Simulation summary

compound & space group & case & method & remark & result \\
\hline
SnRh3(10-10) slab & P63/mmc & 9.6 Å thick film & OFR2 & - & density of states within about 0.2 eV of the Fermi level 0.902 states/eV per atom \\
NbMo4Cr & P4/mmm & (101) surface, 11.8 Å film & r²SCAN+rVV10 & - & density of states within about 0.2 eV of the Fermi level 0.745 states/eV per atom \\
Y8Zn2In & C2/m & (110) surface, 4.8 Å film & hybrid DFT (HSE06) & - & density of states within about 0.2 eV of the Fermi level 0.977 states/eV per atom \\
hexagonal tantalum diboride(10-11) slab & - & 16.6 Å thick film & rev-vdW-DF2 & - & density of states within about 0.2 eV of the Fermi level 0.268 states/eV per atom \\
SnAsSe3 & P63mc & 2D slab, number of layers: 2 & MS-PBEl & - & density of states within about 0.2 eV of the Fermi level 0.521 states/eV per atom \\
AlTaY(100) slab & P4/nmm & 4.1 Å thick film & DFT (r2SCAN) & - & density of states within about 0.2 eV of the Fermi level 0.856 states/eV per atom \\
Al2ZnCu2(100) slab & Pmmn & 6.1 Å thick film & r²SCAN+rVV10 & - & density of states within about 0.2 eV of the Fermi level 0.338 states/eV per atom \\
Co3Fe2 & R-3m & - & DFT (r2SCAN) & not the ground state & density of states within about 0.2 eV of the Fermi level 0.785 states/eV per atom; spin polarisation near the Fermi level -67.15 %; largest spin moment on one atom 2.718 μB \\
InZnRhSr(11-20) slab & R3m & 4.4 Å thick film & DFT (r2SCAN) & - & density of states within about 0.2 eV of the Fermi level 0.615 states/eV per atom \\
SrCa5Zn6 & Cmmm & (100) surface, 7.8 Å film & r²SCAN+SOC & - & density of states within about 0.2 eV of the Fermi level 0.814 states/eV per atom \\
MgGa & Cmcm & (110) surface, 11.0 Å film & optB86b-vdW & doubtful & density of states within about 0.2 eV of the Fermi level 0.288 states/eV per atom \\
Bi2RhCa & P4/nmm & - & DFT (LDA) & - & density of states within about 0.2 eV of the Fermi level 0.723 states/eV per atom \\
TaFeSr2O6 & - & thin film exposing the (010) face, about 11 Å thick, with selenium in place of the outermost oxygen & DFT (r2SCAN) & - & density of states within about 0.2 eV of the Fermi level 0.152 states/eV per atom; spin polarisation near the Fermi level 2.66 %; largest spin moment on one atom 3.989 μB \\
FeCoSb4 & P2/m & (110) surface, 8.4 Å film & hybrid DFT (HSE06) & - & density of states within about 0.2 eV of the Fermi level 0.076 states/eV per atom; spin polarisation near the Fermi level 99.04 %; largest spin moment on one atom 2.652 μB \\
Mg2Co3Ga & - & (10-10) film, about 8 Å thick (on the ordered crystal's own axes), with Cu for the outermost Co & DFT (PBEsol) & - & density of states within about 0.2 eV of the Fermi level 0.846 states/eV per atom; spin polarisation near the Fermi level -37.63 %; largest spin moment on one atom 1.348 μB \\
Al5PdCo4(101) slab & P4/mmm & 8.3 Å thick film & BEEF-vdW & - & density of states within about 0.2 eV of the Fermi level 0.589 states/eV per atom; spin polarisation near the Fermi level -8.91 %; largest spin moment on one atom 1.478 μB \\
V4NiGa & Cmmm & (100) surface, 3.9 Å film & r²SCAN+rVV10 & - & density of states within about 0.2 eV of the Fermi level 1.239 states/eV per atom \\
InAu2Sr(10-10) slab & P63/mmc & 4.1 Å thick film & hybrid DFT (HSE06) & - & density of states within about 0.2 eV of the Fermi level 0.425 states/eV per atom \\
CuAg3(100) slab & P4/nmm & 8.5 Å thick film & DFT (r2SCAN) & - & density of states within about 0.2 eV of the Fermi level 0.348 states/eV per atom \\
CuFeO(110) slab & P4/nmm & 8.0 Å thick film & DFT (r2SCAN) & not the ground state & density of states within about 0.2 eV of the Fermi level 0.408 states/eV per atom; spin polarisation near the Fermi level -55.59 %; largest spin moment on one atom 3.606 μB \\
WVGeSi3(110) slab & P4mm & 4.5 Å thick film & r²SCAN+SOC & - & density of states within about 0.2 eV of the Fermi level 0.620 states/eV per atom \\
NbNiO4(001) slab & C2/m & 12.2 Å thick film & HSE03 & - & density of states within about 0.2 eV of the Fermi level 0.061 states/eV per atom; spin polarisation near the Fermi level 100 %; largest spin moment on one atom 1.335 μB \\
Ti3MoCo2 & P4/mmm & - & DFT (PBEsol) & - & density of states within about 0.2 eV of the Fermi level 0.881 states/eV per atom; shear modulus (Hill average) 53.75 GPa; Young's modulus (Hill average) 147.3 GPa; elastic constant C11 258.1 GPa; elastic constant C12 199.0 GPa; elastic constant C13 116.5 GPa \\
YNiGe2 & Cmcm & (100) surface, 6.1 Å film & r²SCAN+rVV10 & - & density of states within about 0.2 eV of the Fermi level 0.822 states/eV per atom \\